Simulation summary

r2SCAN run on O monovacancy with additional H and F near the interface of amorphous InGaZnO4 capped with amorphous SiO2 (model 2), 3.2 Å deep in a-InGaZnO4, measured from interface 1 (remark: one site in one model; not checked against measurements) finished: binding energy (positive if bound) relative to a free H atom and a free F atom (Fermi level at the CBM of amorphous InGaZnO4) = 8.21 eV
HSE06 run on an O vacancy with added H and F near the interface of amorphous Al2O3 on amorphous InGaZnO4, 0.7 Å into the amorphous InGaZnO4 from interface 2 (remark: one site in one model; a lower structure may be missing; an unsure charge correction; not checked against measurements) finished: binding energy (positive if bound) relative to a free H atom and a free F atom (charge +2 before and after) = 8.86 eV, binding energy (positive if bound) relative to a free H atom and a free F atom (Fermi level at the VBM of amorphous InGaZnO4) = 8.86 eV, binding energy (positive if bound) relative to a free H atom and a free F atom (Fermi level at mid-gap of amorphous InGaZnO4) = 8.86 eV, binding energy (positive if bound) relative to a free H atom and a free F atom (Fermi level at the CBM of amorphous InGaZnO4) = 8.86 eV